DFT results

HSE06 on r²SCAN geometries predicts that a Ga atom (neighbours O at 1.85, 1.92, 1.92 and 2.04 Å; H at 1.71 Å; nearest metal Ga at 2.91 Å; 1.71 Å from the defect) at interstitial H (charge -1; as H on metal; nearest metals Ga at 1.7 Å, In at 1.8 Å, Ga at 2.3 Å, In at 2.8 Å and Ga at 3.6 Å) in In-Ga-O in the amorphous phase (In:Ga at. ratio 1:5) (remark: such values missed their lab check; a learned potential made the glass; usually not the lowest form at this charge) has a quadrupole coupling C_Q of ⁷¹Ga of 9.8 MHz and a field-gradient asymmetry η of 0.30. LAK on r²SCAN geometries predicts that a Ga atom (bonded to 6 O; 3.94 Å from the defect) at interstitial H (charge -1; as a hydroxyl; nearest metals Zn at 2.2 Å, Ga at 2.6 Å, Ga at 2.7 Å, Ga at 2.8 Å and Ga at 2.9 Å) in amorphous Ga-Zn oxide (Ga:Zn = 5:1) (remark: such values missed their lab check; a learned potential made the glass; metals trap two of the electrons; includes a lasting rearrangement of the glass) has a quadrupole coupling C_Q of ⁷¹Ga of 21.5 MHz.